Relaxed structures from a DFT study of CoCp2 adsorbed on amorphous Si3N4 with 4.3 NH2 and 4.3 NH per nm²

They can include metastable forms and reference structures, such as a clean host or a free molecule. Learned potentials proposed many of the starting structures, and made any amorphous part.

A slab (C10CoH38N46Si31, net moment 1 μB), relaxed in r2SCAN+rVV10 with the first 39 atoms held:
126
Lattice="10.7284 0 0 0.5929 10.8538 0 0 0 30" pbc="T T F"
H 2.188 4.547 5
H 5.754 2.33 5.18
H 10.494 4.261 5.169
H 3.997 7.335 5.398
H 6.981 8.052 5.417
H 3.483 2.948 5.589
H 6.258 10.457 5.727
H 5.228 4.859 5.786
Si 1.007 4.577 5.898
H 1.956 8.568 6.009
H 10.335 1.802 6.179
N 3.734 6.919 6.282
Si 5.192 1.868 6.478
N 3.711 2.662 6.536
N 8.811 6.255 6.483
H 2.967 10.382 6.474
N 5.474 0.144 6.553
H 8.732 0.884 6.606
H 11.187 8.916 6.608
N 0.959 6.191 6.706
Si 7.428 7.49 6.714
N 8.138 0.096 6.828
Si 4.791 5.75 6.882
Si 2.231 7.385 6.867
N 10.335 8.554 7.019
N 1.193 3.546 7.276
Si 10.277 6.88 7.401
N 3.258 10.443 7.433
Si 10.619 2.415 7.501
N 6.178 6.616 7.522
Si 6.697 0.455 7.707
N 6.376 2.136 7.84
Si 2.889 3.427 7.774
Si 9.291 9.658 7.783
Si 8.696 4.95 7.914
N 7.897 8.588 7.904
N 9.094 3.269 7.985
N 3.942 4.813 8.137
N 2.371 7.853 8.543
Si 2.265 0.796 8.617
N 0.544 1.139 8.558
Si 3.486 9.261 8.63
Si 7.498 3.027 8.839
N 9.792 5.973 8.783
N 7.277 4.741 8.899
N 3.077 2.264 9.002
N 4.98 8.625 8.996
Si 6.638 8.92 9.039
Si 6.423 6.2 9.216
N 7.106 10.532 9.343
N 9.652 10.53 9.31
Si 3.923 5.088 9.825
N 3.43 10.56 9.809
Si 10.533 0.274 9.899
Si 1.97 7.059 10.101
N 7.022 7.595 10.108
N 5.011 6.278 10.246
N 2.301 5.334 10.291
Si 10.027 5.749 10.438
N 7.793 2.451 10.458
Si 8.434 10.338 10.502
Si 3.653 2.447 10.63
N 4.642 3.784 10.594
Si 4.712 7.94 10.614
N 0.968 9.68 10.605
N 10.507 4.112 10.773
N 0.386 7.045 10.756
N 3.038 7.988 11.136
N 4.742 1.266 11.249
N 10.5 1.362 11.269
Si 9.446 2.763 11.264
N 8.972 8.86 11.348
Si 4.38 10.701 11.268
H 5.147 3.996 11.45
Si 1.421 4.238 11.373
Si 10.644 8.572 11.411
Si 6.459 1.76 11.541
N 8.738 6.041 11.525
Si 7.92 7.523 11.548
N 2.22 2.706 11.591
N 5.257 9.273 11.593
Si 2.148 9.361 11.827
N 7.393 0.377 11.898
H 8.51 5.311 12.189
Si 1.294 1.388 12.27
N 2.946 10.815 12.319
H 5.805 9.127 12.436
H 7.864 10.653 12.717
N 6.222 2.871 12.82
N 9.074 3.23 12.904
N 0.866 8.8 12.869
N 1.25 4.84 12.993
N 7.062 7.7 13.038
H 0.923 5.798 13.055
H 7.011 3.388 13.183
H 9.845 3.765 13.298
H 4.415 4.864 13.323
H 6.342 7.025 13.272
H 8.831 2.468 13.526
H 5.488 2.698 13.489
H 2.047 4.728 13.608
H 0.967 8.12 13.608
H 3.176 7.203 13.698
H 7.654 7.822 13.849
N 0.974 1.644 13.935
C 4.622 5.576 14.106
H 0.296 2.332 14.223
C 3.963 6.802 14.317
H 0.86 0.791 14.466
C 5.586 5.416 15.166
H 6.239 4.566 15.298
H 2.258 3.183 15.446
C 4.532 7.414 15.489
H 0.88 5.476 15.7
H 4.228 8.363 15.905
Co 3.724 5.583 16.011
C 5.589 6.596 15.961
C 2.412 3.947 16.196
C 1.69 5.146 16.333
H 6.2 6.778 16.831
C 3.43 3.941 17.215
H 4.161 3.159 17.358
C 2.261 5.883 17.43
H 1.936 6.856 17.767
C 3.276 5.093 18.029
H 3.893 5.372 18.868

A slab (C10CoH38N46Si31, net moment 1 μB), relaxed in r2SCAN+rVV10 with the first 39 atoms held:
126
Lattice="10.7284 0 0 0.5929 10.8538 0 0 0 30" pbc="T T F"
H 2.188 4.547 5
H 5.754 2.33 5.18
H 10.494 4.261 5.169
H 3.997 7.335 5.398
H 6.981 8.052 5.417
H 3.483 2.948 5.589
H 6.258 10.457 5.727
H 5.228 4.859 5.786
Si 1.007 4.577 5.898
H 1.956 8.568 6.009
H 10.335 1.802 6.179
N 3.734 6.919 6.282
Si 5.192 1.868 6.478
N 3.711 2.662 6.536
N 8.811 6.255 6.483
H 2.967 10.382 6.474
N 5.474 0.144 6.553
H 8.732 0.884 6.606
H 11.187 8.916 6.608
N 0.959 6.191 6.706
Si 7.428 7.49 6.714
N 8.138 0.096 6.828
Si 4.791 5.75 6.882
Si 2.231 7.385 6.867
N 10.335 8.554 7.019
N 1.193 3.546 7.276
Si 10.277 6.88 7.401
N 3.258 10.443 7.433
Si 10.619 2.415 7.501
N 6.178 6.616 7.522
Si 6.697 0.455 7.707
N 6.376 2.136 7.84
Si 2.889 3.427 7.774
Si 9.291 9.658 7.783
Si 8.696 4.95 7.914
N 7.897 8.588 7.904
N 9.094 3.269 7.985
N 3.942 4.813 8.137
N 2.371 7.853 8.543
Si 2.263 0.795 8.616
N 0.541 1.139 8.563
Si 3.485 9.26 8.629
Si 7.495 3.029 8.839
N 9.799 5.965 8.787
N 7.275 4.742 8.894
N 3.08 2.261 8.996
N 4.981 8.626 8.993
Si 6.638 8.919 9.039
Si 6.423 6.2 9.218
N 7.103 10.531 9.344
N 9.645 10.523 9.312
Si 3.916 5.095 9.822
N 3.427 10.559 9.809
Si 10.523 0.269 9.896
Si 1.964 7.066 10.096
N 7.023 7.596 10.111
N 5.01 6.28 10.246
N 2.291 5.342 10.267
Si 10.036 5.744 10.449
N 7.785 2.459 10.459
Si 8.428 10.335 10.509
Si 3.653 2.444 10.622
N 4.63 3.791 10.602
Si 4.712 7.944 10.611
N 0.964 9.685 10.61
N 10.523 4.108 10.81
N 0.386 7.051 10.76
N 3.037 7.996 11.127
N 4.742 1.267 11.241
N 10.474 1.355 11.27
Si 9.43 2.775 11.271
Si 4.38 10.704 11.263
Si 1.456 4.248 11.382
Si 10.644 8.572 11.424
N 8.969 8.86 11.363
Si 6.451 1.77 11.545
H 5.075 4.036 11.479
N 8.732 6.03 11.519
N 2.218 2.684 11.575
Si 7.92 7.514 11.553
N 5.254 9.275 11.593
Si 2.149 9.367 11.828
N 7.384 0.383 11.897
Si 1.264 1.39 12.226
H 8.571 5.32 12.225
N 2.947 10.829 12.319
H 5.825 9.135 12.421
H 7.861 10.669 12.724
N 6.199 2.827 12.865
N 9.006 3.223 12.898
N 1.573 4.935 12.949
N 0.876 8.802 12.874
N 7.056 7.683 13.042
H 1.252 5.877 13.112
H 6.866 3.514 13.176
H 3.418 6.709 13.215
H 6.3 7.048 13.276
H 8.543 2.494 13.43
H 5.325 2.821 13.363
H 9.844 3.482 13.41
H 1.021 8.118 13.604
H 1.41 4.337 13.746
N 0.778 1.797 13.84
H 7.634 7.811 13.862
H 10.672 1.307 14.138
C 3.921 6.842 14.159
H 3.943 9.059 14.433
H 1.507 1.599 14.516
C 4.181 8.076 14.818
H 4.199 4.753 14.867
C 4.327 5.811 15.042
H 10.973 6.561 14.966
C 0.813 6.753 15.863
H 0.964 8.977 15.926
Co 2.943 6.972 16.035
C 4.889 7.805 16.041
C 4.967 6.41 16.187
C 1.195 8.022 16.376
H 1.343 4.704 16.566
C 1.396 5.774 16.707
H 5.228 8.543 16.753
H 5.388 5.877 17.026
C 1.881 7.825 17.624
C 2.01 6.439 17.826
H 2.275 8.605 18.257
H 2.518 5.955 18.646
